Simulation summary

Ge-doped polar orthorhombic Hf$_{0.5}$Zr$_{0.5}$O$_{2}$ (Pca2₁) with Ge on 6.25% of cation sites, (001) film at +1% biaxial strain, one quasi-random Hf15Zr15Ge2O64 cell, uniform polarization reversal through the tetragonal structure by r²SCAN+rVV10 (remark: not checked against measurements; the tetragonal structure is distorted) -> switching barrier 29.0 meV per formula unit, energy of the reversed state relative to the start, with the dopants left in place 8.9 meV per formula unit, spontaneous polarization (half the charge switched along c) 40.5 μC/cm²
monoclinic HfO$_{2}$ (#14), $\mathrm{Ti_{Hf}}$ defect, in its lowest form at each charge by DFT-r2SCAN (remark: the supercell may bias an open shell's anisotropy; not checked against measurements) -> lowest principal value of the elastic dipole (positive if it expands the crystal) (charge -1, Fermi level at the valence band top) -5.1 eV, middle principal value of the elastic dipole (positive if it expands the crystal) (charge -1, Fermi level at the valence band top) -3.0 eV, highest principal value of the elastic dipole (positive if it expands the crystal) (charge -1, Fermi level at the valence band top) 1.3 eV
In$_{2}$O$_{3}$ in the amorphous phase, O atom (bonded to 4 In; to 3 In without the defect; 3.45 Å from the defect) at interstitial H (charge -1; as a hydroxyl; nearest metals In at 2.6 Å, In at 2.7 Å, In at 2.7 Å, In at 3.2 Å and In at 3.2 Å) by HSE06 on r²SCAN geometries (remark: such values missed their lab check; a learned potential made the glass; it may ionize in a larger cell; metals trap two of the electrons, and in HSE06 such forms are almost never as stable as charge +1; includes a lasting rearrangement of the glass) -> quadrupole coupling C_Q of ¹⁷O 5.24 MHz
gas-phase dissociative ionization e⁻ + InH3(PMe3) → InH3 + PMe3⁺ + 2 e⁻ by B2GP-PLYP-D3(BJ)//ωB97X-D3(BJ) (remark: not checked against measurements) -> thermochemical threshold energy at 0 K 8.63 eV
a single Mo adatom on Mo(110) with Ge in a quarter of its top layer by DFT-PBEsol (remark: not checked against measurements; the added element's arrangement is assumed) -> hopping diffusion barrier in the easiest direction 0.896 eV, barrier for exchange with a surface atom 0.530 eV
bare Ru(0001) surface, tricarbonyl(trimethylenemethane)ruthenium adsorbed on a full inhibitor layer of acetic acid (bound by AcOH → C2H3O2* + ½ H2; 7.6 per nm²), less one molecule per cell,, 1.57 nm² cell, gas at 10 Pa by transition-state theory on r²SCAN+rVV10 (remark: not checked against measurements; the inhibitors move aside, over an unknown barrier; with estimated vibrations) -> log10 of the equilibrium fractional coverage by the intact molecule, ignoring reactions (250 °C) -10.0
gas-phase ion-pair formation e⁻ + GaH2(NEtMe) → GaH2⁻ + NEtMe⁺ (rearranged) + e⁻ by CCSD(T)//ωB97X-D3(BJ) (remark: not checked against measurements) -> thermochemical threshold energy at 0 K 7.57 eV
SiO$_{2}$ model cluster Si(OSiH$_{3}$)$_{2}$(OH)-OSiH$_{3}$ at the third transition state of its silicon–oxygen bond cleavage by HF in aqueous medium, 3 further explicit waters, etchant at 1 mol/L, associative path; at this point: Si-O breaks by ωB97M-V/SMD//B3LYP-D4 -> Si-O Wiberg bond order (bond to the leaving group) 0.19, intrinsic atomic orbital charge on the central Si 1.96 e, intrinsic atomic orbital charge on the leaving O -0.87 e